thermal ALD of Rh on Rh(111) from Rh(acac)3, then NH3, doses: 10 Pa for 2 s then 100 Pa for 10 s, with 5 s purges, acac: acetylacetonate; a mean-field microkinetic model on RPBE//rev-vdW-DF2 (worse than guessing on published processes) (remark: this model missed its lab check; the model has no sink for the precursor's carbon, so any that stays limits growth; no growth of Rh; that may be false, as this functional puts deposition too far uphill); net Rh deposition per ALD cycle at 100 °C 0.00 atoms/nm²; net Rh deposition per ALD cycle at 200 °C 0.00 atoms/nm²; net Rh deposition per ALD cycle at 300 °C 0.00 atoms/nm²; net Rh deposition per ALD cycle at 400 °C 0.00 atoms/nm²
F impurity at a coherent Ir(111)–Ru(0001) interface, 0.77 nm² of interface per solute atom, supercell with 1:1 surface cells, rotation angle 0°, in-plane strains in Ru of 0.5% and 0.5%; DFT-PBEsol (remark: not checked against measurements; an idealized interface, with no sites tried inside the Ru); ΔE_seg for the most stable segregation site, bulk Ir substitutional reference (negative = attractive) -0.30 eV
bimolecular gas-phase exchange MoCl5 + Zn(C2H5)2 → Mo(C2H5)Cl4 + Zn(C2H5)Cl; transition-state theory with Eckart tunneling on PW6B95-D3(BJ)//ωB97X-D3(BJ) (remark: not checked against measurements; overstated, as the saddle lies below the reactants); common logarithm of the high-pressure limiting rate coefficient in cm³ molecule⁻¹ s⁻¹ at 100 °C -12.5; common logarithm of the high-pressure limiting rate coefficient in cm³ molecule⁻¹ s⁻¹ at 200 °C -13.3; common logarithm of the high-pressure limiting rate coefficient in cm³ molecule⁻¹ s⁻¹ at 300 °C -13.7; common logarithm of the high-pressure limiting rate coefficient in cm³ molecule⁻¹ s⁻¹ at 400 °C -14.1
zinc-blende silicon carbide, C monovacancy next to a Si monovacancy, 3C polytype, charge -1, spin 1/2, about Cs symmetry, nucleus: Si with 4 C at 1.88 to 1.89 Å, 4.62 Å from the atom with the most spin; DFT-HSE06 (remark: the isotropic part lacks core polarization); ²⁹Si HFC A_xx (principal value of smallest magnitude) -3.93 MHz; median-magnitude eigenvalue of A(²⁹Si) -4.08 MHz; ²⁹Si principal hyperfine coupling constant of largest magnitude -6.74 MHz
free-standing (0001) film of 4 cation layers cut from layered hexagonal (P63/mmc) ZnO, hkl relative to a 3.4 Å × 3.4 Å × 4.4 Å cell, unpassivated; one-shot HSE06 on r²SCAN+rVV10 orbitals and geometries (remark: not checked against measurements; the k-mesh can miss a band edge); electron affinity E_vac − E_C (bulk E_C, avg. of both faces) 3.97 eV
wurtzite-type AlN containing Si at 12.5% of cation sites and charge-balancing cation vacancies at 4.17% of cation sites, zero external stress, random alloy modelled by one Al40Si6N48 SQS; DFT-PBEsol; longitudinal wave velocity along the c axis at constant electric displacement 10.56 km/s
underdense amorphous InGaZnO4 of density 4.75 g/cm³, In atom (neighbours O at 2.05, 2.09, 2.09 and 2.15 Å; H at 1.85 Å; nearest metal Ga at 2.91 Å; 1.85 Å from the defect) at interstitial H (charge 0; as H on metal; nearest metals In at 1.8 Å, Ga at 3.0 Å, Ga at 3.6 Å, Zn at 3.6 Å and Zn at 4.3 Å); HSE06 on r²SCAN geometries (remark: a learned potential made the glass; the structure isn't a minimum in HSE06; this form is never the stable one in HSE06); l = 0 component of the spin population in the atom's PAW augmentation sphere -0.034 electrons; l = 1 projected spin population in the atom's PAW augmentation sphere -0.005 electrons; d-orbital spin population in the atom's PAW sphere 0.051 electrons
the reaction cyclo[C(C(CH3)2)CHCHC(CH3)CHCH]* + O* → cyclo[C(C(CH2)(CH3))CHCHC(CH3)CHCH]* + OH* on Ru(10-11); RPBE//rev-vdW-DF2; energy barrier measured from the isolated adsorbed reactants 1.37 eV
the reaction Ti(CH3)CpCl2* + H* → TiCpCl2* + CH4* on Al-terminated γ-TiAl(110); rev-vdW-DF2 (remark: the barrier may be far too high, as the path may not begin at the reactant's lowest pose); transition-state Ti–C bond length for the bond being broken 2.38 Å; C···H distance in the TS geometry (bond making) 1.60 Å; rigid-slab imaginary frequency at the first-order saddle point, given as a positive number 645 cm-1; net QTAIM charge on the adsorbate in the transition state -1.25 e; zero-point energy contribution to the forward activation barrier 0.07 eV
amorphous indium gallium oxide with an atomic In:Ga ratio of 1:1, In atom (neighbours O at 2.00, 2.04, 2.23 and 2.39 Å; H at 1.81 Å; nearest metal Ga at 3.26 Å; 1.63 Å from the defect) at an O vacancy holding one H (charge -1; as H on metal; the missing O was bonded to 3 In; nearest metals In at 1.6 Å, In at 2.1 Å, Ga at 3.1 Å, In at 3.5 Å and In at 3.6 Å); HSE06 ΔSCF on r²SCAN geometries (remark: not checked against measurements; a learned potential made the glass; it may ionize in a larger cell; metals trap two of the electrons, and in HSE06 such forms are almost never as stable as charge +1; without the cell's charged background, about 0.2 eV higher per unit of positive charge); XPS chemical shift ΔE_b of the In 3d level relative to its mean in the defect-free film 0.00 eV
clean (110) surface of niobium, etch step XeF2(g) → F (on 3 Nb) + XeF (on 3 Nb) (XeF2 breaking its Xe-F bond), 1.23 nm² surface cell; r²SCAN+rVV10; change in zero-point energy from the separated reactants to the product -0.01 eV
the reaction CH3CH(CH3)NC(CH3)(O)NCH(CH3)CH3* → CH3CH(CH3)NC(CH3)(O)NC(CH3)CH3* + H* on Co(0001); rev-vdW-DF2 (remark: this method missed its lab check); E_TS − E_IS, with the adsorbed reactant as initial state 0.46 eV